Computed values

B4NPSb2 (R3m), under 1 GPa pressure
functional: r²SCAN
lattice constant a: 3.389 Å
lattice constant c: 32.69 Å
density: 5.083 g/cm³
mean distance to the nearest neighbour: 1.925 Å
mean distance from the B site to its first shell of neighbours: 2.053 Å

GeSi5N8 (Pm)
functional: PBEsol
electron effective mass: 0.47 m_e

WSSe, nanosheet
functional: PBE
computed band gap: 1.7 eV

RbCaInP2 (P-4m2), biaxial ε_∥ = -1.2%, (001) plane
functional: MACE-MPA-0 (machine-learned potential)
volume: 34 Å³/atom

Mg2ZnO3 (P-3m1), biaxial ε_∥ = -1%, (0001) plane
functional: rigid-ion Morse (force field)
remark: without LO-TO splitting
highest zone-center phonon: 725 cm-1

Na2Br3 (R-3c)
functional: PBEsol
lattice constant a: 7.934 Å
lattice constant c: 15.35 Å
density: 3.400 g/cm³
mean distance to the nearest neighbour: 2.927 Å

FeCo2MnNi4 (P-4m2)
functional: r²SCAN
density of states within about 0.2 eV of the Fermi level: 0.656 states/eV per atom
spin polarisation near the Fermi level: -56.67 %
largest spin moment on one atom: 3.449 μB

WNbCrN3 (R32)
functional: PBEsol
volume: 10 Å³/atom

GaAlSb2 (P-4m2)
functional: PBE
shear modulus (Hill average): 29.04 GPa
Young's modulus (Hill average): 72.31 GPa
elastic constant C11: 91.05 GPa
elastic constant C12: 17.42 GPa
elastic constant C13: 33.43 GPa

Cd2Zn2SSe3 (Pm)
functional: r²SCAN
computed smallest direct gap: 1.437 eV

AgZn2GaO4 (P2/m), +2.4% uniaxial strain along [001]
functional: GLLB-SC
computed band gap: 1.5 eV

Nb2AlC MAX phase (P6_3/mmc)
functional: PBE
lattice constant a: 3.116 Å
lattice constant c: 13.93 Å
density: 6.374 g/cm³
mean distance to the nearest neighbour: 2.358 Å
shortest distance from Nb to its first shell of neighbours: 2.185 Å
longest distance from Nb to its first shell of neighbours: 2.185 Å
lab value: a = 3.1, c = 13.8 Å (MAX phase), density 6.5 g/cm³ (theoretical density from lattice parameters)